First-principles data

formula & system & theory & remark & result \\
\hline
amorphous In-Ga-Zn-O (In:Ga:Zn = 1:1:2) & Zn atom (bonded to 4 O; 2.46 Å from the defect) at interstitial H (charge -1; as a hydroxyl; nearest metals Ga at 2.3 Å, Zn at 2.5 Å, Ga at 2.5 Å, Ga at 2.8 Å and Zn at 3.0 Å) & r²SCAN & such values missed their lab check; a learned potential made the glass; metals trap two of the electrons, and in HSE06 such forms are almost never as stable as charge +1; includes a lasting rearrangement of the glass & C_Q (e²qQ/h) of ⁶⁷Zn 9.2 MHz; η (EFG) 0.30 \\
amorphous In-Zn oxide (In:Zn = 1:5) & Zn atom (bonded to 4 O; 2.97 Å from the defect) at interstitial H (charge -1; as H on metal; nearest metals Zn at 1.7 Å, In at 1.9 Å, Zn at 2.7 Å, Zn at 2.8 Å and Zn at 3.0 Å) & HSE06 on r2SCAN geometries & such values missed their lab check; a learned potential made the glass; usually not the lowest form at this charge; includes a lasting rearrangement of the glass & C_Q (e²qQ/h) of ⁶⁷Zn -16.0 MHz \\
amorphous In-Ga-Zn-O (In:Ga:Zn = 1:3:6) & Zn atom (bonded to 4 O; 3.62 Å from the defect) at an O vacancy (charge +2; the missing O was bonded to 1 Ga and 3 Zn; nearest metals Zn at 2.0 Å, Zn at 2.5 Å, Zn at 2.8 Å, Zn at 2.8 Å and Ga at 3.0 Å) & LAK on r2SCAN geometries & such values missed their lab check; a learned potential made the glass; includes a lasting rearrangement of the glass & C_Q (e²qQ/h) of ⁶⁷Zn 16.0 MHz \\
a-InZnO (In:Zn = 1:2) & Zn atom (bonded to 5 O; 2.71 Å from the defect) at interstitial H (charge +1; as a hydroxyl; nearest metals Zn at 2.5 Å, Zn at 2.5 Å, Zn at 2.7 Å, Zn at 2.7 Å and In at 2.8 Å) & HSE06 on r2SCAN geometries & such values missed their lab check; a learned potential made the glass & C_Q (e²qQ/h) of ⁶⁷Zn 24.6 MHz \\
amorphous In-Ga-Zn-O (In:Ga:Zn = 2:1:3) & Zn atom (bonded to 5 O; 2.54 Å from the defect) at interstitial H (charge -1; as a hydroxyl; nearest metals Zn at 2.3 Å, Zn at 2.4 Å, Zn at 2.5 Å, Zn at 2.6 Å and In at 2.8 Å) & r²SCAN & such values missed their lab check; a learned potential made the glass; metals trap two of the electrons, and in HSE06 such forms are almost never as stable as charge +1; includes a lasting rearrangement of the glass & C_Q (e²qQ/h) of ⁶⁷Zn 26.0 MHz; η (EFG) 0.35 \\
a-GaZnO (Ga:Zn = 1:5) & Zn atom (bonded to 4 O; 3.80 Å from the defect) at an O vacancy with one H 2.1 Å away (charge -1; as H on metal; the missing O was bonded to 1 Ga and 2 Zn; the metals nearest to the vacant site are Ga at 1.4 Å, Zn at 1.7 Å, Zn at 1.7 Å, Zn at 2.9 Å and Ga at 3.2 Å) & r²SCAN & such values missed their lab check; a learned potential made the glass; metals trap two of the electrons, and in HSE06 such forms are almost never as stable as charge +1 & C_Q (e²qQ/h) of ⁶⁷Zn 19.7 MHz; η (EFG) 0.66 \\
a-InZnO (In:Zn = 2:1) & Zn atom (bonded to 4 O at 1.97 to 2.01 Å), pristine structure from quench run 6 & LAK on r2SCAN geometries & such values missed their lab check; a learned potential made the glass & C_Q (e²qQ/h) of ⁶⁷Zn -16.0 MHz \\
amorphous Ga-Zn oxide (Ga:Zn = 1:2) & Zn atom (bonded to 4 O; 2.40 Å from the defect) at an O vacancy holding one H (charge +1; as H on metal; the missing O was bonded to 1 Ga and 3 Zn; nearest metals Ga at 1.8 Å, Zn at 2.3 Å, Zn at 2.4 Å, Zn at 2.5 Å and Zn at 3.6 Å) & r²SCAN & such values missed their lab check; a learned potential made the glass & C_Q (e²qQ/h) of ⁶⁷Zn -24.1 MHz; η (EFG) 0.35 \\
amorphous In-Ga-Zn-O (In:Ga:Zn = 4:1:1) & Zn atom (bonded to 4 O; 2.67 Å from the defect) at interstitial H (charge -1; as a hydroxyl; nearest metals In at 2.4 Å, Ga at 2.5 Å, In at 2.5 Å, In at 2.6 Å and Zn at 2.7 Å) & HSE06 on r2SCAN geometries & such values missed their lab check; a learned potential made the glass; it may ionize in a larger cell; metals trap two of the electrons, and in HSE06 such forms are almost never as stable as charge +1; includes a lasting rearrangement of the glass & C_Q (e²qQ/h) of ⁶⁷Zn 37.8 MHz \\
a-GaZnO (Ga:Zn = 2:1) & Zn atom (bonded to 4 O at 1.98 to 2.13 Å), pristine structure from quench run 4 & r2SCAN with semicore states & such values missed their lab check; a learned potential made the glass & C_Q (e²qQ/h) of ⁶⁷Zn -23.2 MHz \\
amorphous In-Ga-Zn oxide (In:Ga:Zn = 1:2:1) & Zn atom (neighbours O at 1.93, 1.93, 2.07, 2.09 and 2.26 Å; nearest metal Ga at 2.93 Å; 2.7 Å from the defect) at interstitial H (charge +1; as a hydroxyl; nearest metals In at 2.6 Å, Zn at 2.7 Å, In at 2.8 Å, Zn at 2.9 Å and In at 3.0 Å) & LAK on r2SCAN geometries & such values missed their lab check; a learned potential made the glass & C_Q (e²qQ/h) of ⁶⁷Zn -23.7 MHz; η (EFG) 0.82 \\
a-GaZnO (Ga:Zn = 1:1) & Zn atom (bonded to 4 O; 2.61 Å from the defect) at interstitial H (charge -1; as a hydroxyl; nearest metals Zn at 2.3 Å, Zn at 2.5 Å, Zn at 2.6 Å, Zn at 2.6 Å and Ga at 2.8 Å) & r²SCAN & such values missed their lab check; a learned potential made the glass; metals trap two of the electrons; the sign means little, as η is near 1 & C_Q (e²qQ/h) of ⁶⁷Zn 26.8 MHz; η (EFG) 0.92 \\
a-InZnO (In:Zn = 1:3) & Zn atom (bonded to 4 O; 3.13 Å from the defect) at interstitial H (charge -1; as H on metal; nearest metals Zn at 1.5 Å, Zn at 1.8 Å, Zn at 2.1 Å, Zn at 2.7 Å and Zn at 3.1 Å) & r²SCAN & such values missed their lab check; a learned potential made the glass; usually not the lowest form at this charge & C_Q (e²qQ/h) of ⁶⁷Zn -15.0 MHz; η (EFG) 0.78 \\
a-InZnO (In:Zn = 1:1) & Zn atom (bonded to 4 O; 3.39 Å from the defect) at an O vacancy (charge 0; the missing O was bonded to 1 In and 2 Zn; nearest metals Zn at 1.7 Å, In at 1.8 Å, Zn at 2.3 Å, Zn at 3.4 Å and Zn at 3.5 Å) & HSE06 on r2SCAN geometries & such values missed their lab check; a learned potential made the glass; the structure isn't a minimum in HSE06 & C_Q (e²qQ/h) of ⁶⁷Zn -31.0 MHz \\
amorphous In-Ga-Zn oxide (In:Ga:Zn = 5:1:6) & Zn atom (bonded to 4 O; 3.32 Å from the defect) at an O vacancy (charge 0; the missing O was bonded to 1 In, 1 Ga and 2 Zn; nearest metals Ga at 1.4 Å, Zn at 1.6 Å, Zn at 1.7 Å, In at 2.7 Å and Zn at 3.3 Å) & r²SCAN & such values missed their lab check; a learned potential made the glass; the sign means little, as η is near 1 & C_Q (e²qQ/h) of ⁶⁷Zn 17.2 MHz; η (EFG) 0.90 \\
amorphous In-Ga-Zn oxide (In:Ga:Zn = 1:3:2) & Zn atom (bonded to 3 O and 1 H; to 4 O without the defect; 1.66 Å from the defect) at an O vacancy holding two H (charge 0; as two H on metals; the missing O was bonded to 2 Ga and 2 Zn; nearest metals Zn at 1.9 Å, Ga at 2.0 Å, Ga at 2.1 Å, Zn at 2.4 Å and Zn at 3.4 Å) & r²SCAN & such values missed their lab check; a learned potential made the glass & C_Q (e²qQ/h) of ⁶⁷Zn -17.3 MHz; η (EFG) 0.49 \\
amorphous In-Ga-Zn-O (In:Ga:Zn = 3:1:2) & Zn atom (bonded to 4 O; 3.98 Å from the defect) at an O vacancy (charge 0; the missing O was bonded to 4 In; nearest metals In at 2.0 Å, In at 2.1 Å, In at 2.2 Å, In at 2.6 Å and Ga at 3.5 Å) & HSE06 on r2SCAN geometries & such values missed their lab check; a learned potential made the glass; includes a lasting rearrangement of the glass & C_Q (e²qQ/h) of ⁶⁷Zn -17.7 MHz \\
amorphous In-Ga-Zn-O (In:Ga:Zn = 5:1:3) & Zn atom (bonded to 4 O at 1.90 to 2.01 Å), pristine structure from quench run 6 & r2SCAN with semicore states & such values missed their lab check; a learned potential made the glass & C_Q (e²qQ/h) of ⁶⁷Zn -20.1 MHz \\
amorphous InGaZnO4 & Zn atom (bonded to 4 O; 3.23 Å from the defect) at an O vacancy with one H 2.2 Å away (charge -1; as H on metal; the missing O was bonded to 1 Ga and 2 Zn; the metals nearest to the vacant site are Zn at 1.6 Å, Ga at 1.7 Å, Zn at 1.7 Å, Zn at 2.7 Å and Zn at 3.3 Å) & r²SCAN & such values missed their lab check; a learned potential made the glass; it may ionize in a larger cell; metals trap two of the electrons, and in HSE06 such forms are almost never as stable as charge +1; the sign means little, as η is near 1 & C_Q (e²qQ/h) of ⁶⁷Zn -29.7 MHz; η (EFG) 0.97 \\
amorphous In-Ga-Zn-O (In:Ga:Zn = 1:4:1) & Zn atom (neighbours O at 1.88, 2.03, 2.03 and 2.15 Å; nearest metal Ga at 2.82 Å; 2.36 Å from the defect) at an O vacancy (charge +2; the missing O was bonded to 1 Ga and 2 Zn; nearest metals Ga at 2.2 Å, Zn at 2.4 Å, Zn at 2.6 Å, Ga at 3.2 Å and Ga at 3.5 Å) & LAK on r2SCAN geometries & such values missed their lab check; a learned potential made the glass; includes a lasting rearrangement of the glass & C_Q (e²qQ/h) of ⁶⁷Zn 51.4 MHz; η (EFG) 0.38 \\
amorphous In-Ga-Zn-O (In:Ga:Zn = 3:1:1) & Zn atom (bonded to 4 O; 2.23 Å from the defect) at an O vacancy holding one H (charge +1; as H on metal; the missing O was bonded to 3 In and 1 Zn; nearest metals In at 2.1 Å, In at 2.2 Å, Zn at 2.2 Å, In at 2.4 Å and Ga at 2.9 Å) & LAK on r2SCAN geometries & such values missed their lab check; a learned potential made the glass & C_Q (e²qQ/h) of ⁶⁷Zn -25.4 MHz \\
amorphous In-Ga-Zn-O (In:Ga:Zn = 2:1:2) & Zn atom (bonded to 4 O; 3.13 Å from the defect) at interstitial H (charge -1; as a hydroxyl; nearest metals In at 2.6 Å, In at 2.6 Å, Zn at 2.8 Å, In at 2.9 Å and Zn at 3.1 Å) & r²SCAN & such values missed their lab check; a learned potential made the glass; it may ionize in a larger cell; metals trap two of the electrons, and in HSE06 such forms are almost never as stable as charge +1 & C_Q (e²qQ/h) of ⁶⁷Zn -25.6 MHz; η (EFG) 0.34 \\
a-InZnO (In:Zn = 5:1) & Zn atom (bonded to 5 O; to 4 O without the defect; 2.25 Å from the defect) at an O vacancy (charge +2; the missing O was bonded to 2 In and 1 Zn; nearest metals Zn at 2.3 Å, In at 2.3 Å, In at 2.5 Å, Zn at 3.0 Å and Zn at 3.1 Å) & HSE06 on r2SCAN geometries & such values missed their lab check; a learned potential made the glass & C_Q (e²qQ/h) of ⁶⁷Zn 27.7 MHz \\